## ZB Al0.83Sc0.17N containing 4.17% lanthanum (cation basis), cell and ions relaxed to zero stress, single Al38Sc8La2N48 SQS cell
r2SCAN+rVV10 results
unit-cell volume per cation site: 22.73 Å3